{"compound": "interstitial O near the interface of amorphous Al2O3 on β-Ga2O3(-201)", "system": "4.2 Å into the β-Ga2O3 from interface 1, bonded to 2 O at charge +2, bonded to 3 Ga at charge -2", "method": "HISS", "remark": "one site in one model; a metastable level in HSE06; not converged with the cell's size; the same calculation in HSE06 missed its lab check", "(-1/-2) CTL referenced to the VBM of β-Ga2O3 [eV]": 3.46}